Calculated properties

According to SevenNet-0 (machine-learned potential), CaIn2O4 (space group I4/mmm) has a ΔEf of -1.82 eV per atom.
At the DFT (PBEsol) level, Pb3Sn2Si3 (space group Amm2) shows a ΔEf of 0.33 eV per atom.
According to SG4, ordered Ba0.5Ca0.5Rh2In (space group P2/m) (remark: doubtful: it includes the strain energy of another functional's geometry) has a ΔEf of -0.21 eV per atom.
According to r²SCAN-L, Pd2CuSn (space group Pmmm) (remark: doubtful: it includes the strain energy of another functional's geometry) has a ΔEf of -0.29 eV per atom.
At the SCAN level, Cs3TeO4F (space group I4/mcm) (remark: doubtful: it includes the strain energy of another functional's geometry) shows a ΔEf of -1.88 eV per atom.
According to hybrid DFT (HSE06), SnMg2S2Te (space group I4/mmm) (remark: doubtful: it includes the strain energy of another functional's geometry) has a ΔEf of -0.84 eV per atom.
At the DFT (r2SCAN) level, RuIr2Nb (space group Cmcm) (remark: doubtful: it includes the strain energy of another functional's geometry) shows a ΔEf of -0.55 eV per atom.
At the mBEEF level, Mg4Rh2IrAu (space group R-3m) (remark: doubtful: it includes the strain energy of another functional's geometry) shows a ΔEf of -0.57 eV per atom.
At the PET-OMat-S (machine-learned potential) level, Zr2ScRh3 (space group Immm) shows a ΔEf of -0.85 eV per atom.
At the DFT (PBEsol) level, CoMg4 (space group Ibam) shows a ΔEf of 0.08 eV per atom.
At the AM05 level, Au6PtMg (space group I4/mmm) (remark: doubtful: it includes the strain energy of another functional's geometry) shows a ΔEf of -0.21 eV per atom.
At the WC level, SrPbSTe (space group R3m) shows a ΔEf of -1.18 eV per atom.
At the hybrid DFT (HSE06) level, AlCo3W2 (space group P4/mmm) (remark: doubtful: it includes the strain energy of another functional's geometry) shows a ΔEf of 0.14 eV per atom.
According to DFT (r2SCAN), Ni12Pt3Co (space group P4/mmm) (remark: doubtful: it includes the strain energy of another functional's geometry) has a ΔEf of -0.06 eV per atom.
According to DFT (PBEsol), K2SrBe2F8 (space group R-3m) has a ΔEf of -3.31 eV per atom.
According to SevenNet-l3i5 (machine-learned potential), Sn2AuNi9 (space group P4/mmm) has a ΔEf of -0.11 eV per atom.
According to hybrid DFT (HSE06), Ag2Cu2CrTe4 (space group C2/m) (remark: doubtful: it includes the strain energy of another functional's geometry) has a ΔEf of -0.17 eV per atom.
At the hybrid DFT (HSE06) level, InIr7 (space group Fm-3m) (remark: doubtful: it includes the strain energy of another functional's geometry) shows a ΔEf of -0.01 eV per atom.
At the PET-OMat-S (machine-learned potential) level, Co5Pt (space group P-62m) shows a ΔEf of -0.04 eV per atom.
According to MS0, SiCl2F3I (space group Cmce) (remark: doubtful: it includes the strain energy of another functional's geometry) has a ΔEf of -1.73 eV per atom.
At the mBEEF level, Ge2TiSe2Te2 (space group C2/m) (remark: doubtful: it includes the strain energy of another functional's geometry) shows a ΔEf of -0.28 eV per atom.
At the hybrid DFT (HSE06) level, Zn3Cu2AuHf3 (space group P-62m) (remark: doubtful: it includes the strain energy of another functional's geometry) shows a ΔEf of -0.24 eV per atom.
According to hybrid DFT (HSE06), ordered Mg0.5Cd0.5SnTe2 (space group P2/m) has a ΔEf of -0.45 eV per atom.
According to DFT (LDA), ordered Zr0.5Ti0.5FeIrAl (space group P-4m2) (remark: doubtful: it includes the strain energy of another functional's geometry) has a ΔEf of -0.76 eV per atom.
At the DFT (PBEsol) level, HgGe2SnS4 (space group Cmmm) shows a ΔEf of -0.26 eV per atom.
At the DFT (LDA) level, SnTe3 (space group P4/mmm) shows a ΔEf of -0.11 eV per atom.
At the DFT (PBEsol) level, GaSr2Se4 (space group P21/c) shows a ΔEf of -1.38 eV per atom.
According to PET-OMAD-S (machine-learned potential), Nb4Ta5 (space group Fmmm) has a ΔEf of 0.00 eV per atom.
At the hybrid DFT (HSE06) level, Li2GeSe3 (space group Imm2) (remark: doubtful: it includes the strain energy of another functional's geometry) shows a ΔEf of -0.88 eV per atom.
According to PET-MAD-S 1.6 (machine-learned potential), In4HgPd (space group Fd-3m) has a ΔEf of -0.26 eV per atom.
At the PET-OMat-S (machine-learned potential) level, TaNi3 (space group Pm-3m) shows a ΔEf of -0.21 eV per atom.
At the rev-vdW-DF2 level, SnSTe (space group Pm) (ordered, space group Pm, 63% unlike pairs) shows a ΔEf of -0.27 eV per atom.